{"formula": "La-Sc compound La2Sc", "sg": "R32", "case": "(10-10)-oriented surface, film 3.6 angstroms in thickness", "xc": "r2SCAN", "mean distance to the nearest neighbour [Å]": 3.327, "distance between the film's outermost nuclei [Å]": 2.206, "shortest distance between two atoms [Å]": 3.266}
{"formula": "Ag2GeIn2O6(110)", "sg": "C2/m", "case": "film 9.4 angstroms in thickness", "xc": "HSE06", "mean distance to the nearest neighbour [Å]": 1.981, "distance between the film's outermost nuclei [Å]": 7.711, "shortest distance between two atoms [Å]": 1.852}
{"formula": "ordered BiSbS0.5Te2.5", "sg": "P2/m", "case": "sheet, 1L", "xc": "HSE06+D3", "mean distance to the nearest neighbour [Å]": 2.993, "height between the outermost atoms [Å]": 7.431, "lattice constant a [Å]": 4.242, "lattice constant b [Å]": 7.345}
{"formula": "Fe-Ir compound FeIr5", "sg": "Cm", "case": "(010)-oriented surface, film 8.1 angstroms in thickness", "xc": "r2SCAN", "mean distance to the nearest neighbour [Å]": 2.557, "distance between the film's outermost nuclei [Å]": 6.548, "shortest distance between two atoms [Å]": 2.507}
{"formula": "AgBS2(001)", "sg": "P2_1", "case": "film 14.2 angstroms in thickness", "xc": "PBEsol", "mean distance to the nearest neighbour [Å]": 1.972, "distance between the film's outermost nuclei [Å]": 12.33, "shortest distance between two atoms [Å]": 1.779}
{"formula": "AgSn4Se5 (silver tin selenide)", "sg": "I4/m", "case": "(110)-oriented surface, film 19.6 angstroms in thickness", "xc": "r2SCAN", "mean distance to the nearest neighbour [Å]": 2.796, "distance between the film's outermost nuclei [Å]": 18.05, "shortest distance between two atoms [Å]": 2.654}
{"formula": "Y-Zn-Ga compound YZn2Ga", "case": "(10-10) film, slab thickness of about 7 Å, indexed in the ordered cell, Y atoms nearest the surface replaced with Gd", "xc": "PBEsol", "mean distance to the nearest neighbour [Å]": 2.684, "height between the outermost atoms [Å]": 6.123, "distance from a replaced site to the nearest atom of the rest of the film [Å]": 2.850}
{"formula": "LaNNi2Sb(100)", "sg": "Cmcm", "case": "film 3.8 angstroms in thickness", "xc": "r2SCAN", "mean distance to the nearest neighbour [Å]": 2.048, "distance between the film's outermost nuclei [Å]": 2.435, "shortest distance between two atoms [Å]": 1.823}
{"formula": "RuSe2", "sg": "C2/m", "case": "sheet, 2 layers", "xc": "r²SCAN+D3(BJ)", "mean distance to the nearest neighbour [Å]": 2.435, "height between the outermost atoms [Å]": 9.337, "mean spacing of the layers [Å]": 5.860}
{"formula": "La2ZnCrO6 (lanthanum zinc chromium oxide)", "sg": "R-3", "case": "(11-20)-oriented surface, film 8.3 angstroms in thickness", "xc": "r2SCAN", "mean distance to the nearest neighbour [Å]": 1.971, "distance between the film's outermost nuclei [Å]": 7.622, "shortest distance between two atoms [Å]": 1.757}
{"formula": "Ta-Nb compound Ta2Nb5", "sg": "R-3m", "case": "(10-11)-oriented surface, film 7.9 angstroms in thickness", "xc": "r2SCAN", "mean distance to the nearest neighbour [Å]": 2.683, "distance between the film's outermost nuclei [Å]": 6.637, "shortest distance between two atoms [Å]": 2.563}
{"formula": "Au-Al compound Au4Al", "sg": "P2_13", "case": "(001)-oriented surface, film 13.8 angstroms in thickness", "xc": "r2SCAN", "mean distance to the nearest neighbour [Å]": 2.623, "distance between the film's outermost nuclei [Å]": 12.72, "shortest distance between two atoms [Å]": 2.525}
{"formula": "Ni-Au-Zn compound NiAu2Zn3", "sg": "P4/mmm", "case": "(101)-oriented surface, film 8.6 angstroms in thickness", "xc": "r2SCAN", "mean distance to the nearest neighbour [Å]": 2.502, "distance between the film's outermost nuclei [Å]": 7.796, "shortest distance between two atoms [Å]": 2.375}
{"formula": "Pb3Sn2SeTe4", "sg": "Imm2", "case": "(100) surface, 4.5 Å film", "xc": "r2SCAN", "mean distance to the nearest neighbour [Å]": 2.924, "distance between the film's outermost nuclei [Å]": 2.131, "shortest distance between two atoms [Å]": 2.726}
{"formula": "Pb4Se2SnTe3(010)", "sg": "C2/m", "case": "film 6.7 angstroms in thickness", "xc": "r2SCAN", "mean distance to the nearest neighbour [Å]": 2.929, "distance between the film's outermost nuclei [Å]": 4.631, "shortest distance between two atoms [Å]": 2.667}
{"formula": "MoMnAs", "sg": "F-43m", "case": "(110) surface, 11.9 Å film", "xc": "r2SCAN", "remark": "doubtful", "mean distance to the nearest neighbour [Å]": 2.409, "distance between the film's outermost nuclei [Å]": 10.20, "shortest distance between two atoms [Å]": 2.307}